pristine (-111) facet of m-ZrO2, C atom (in C12H10Co2O6; bonded to 3 C and Co) of reacted dicobalt hexacarbonyl tert-butylacetylene (rearranged), coverage 0.75 per nm² by r2SCAN+rVV10 (remark: other products may be lower) => shortest bond length C-C 1.42 Å, longest bond length C-C 1.51 Å, bond length C-Co 2.10 Å, height above the adsorbate-free surface's top heavy atom 3.4 Å
amorphous Si3N4 (NH2: 4.3 nm⁻², NH: 4.3 nm⁻²), C atom (in a molecule with no bond to the surface; bonded to 3 C and Ru; one of 2 alike) of intact adsorbed Ru(EtCp)2, coverage 0.86 per nm² by r2SCAN+rVV10 (remark: one small patch, and a learned potential made the glass; the surface is metastable, as it has a lower form) => shortest bond length C-C 1.43 Å, longest bond length C-C 1.50 Å, bond length C-Ru 2.19 Å, height above the adsorbate-free surface's top heavy atom 2.3 Å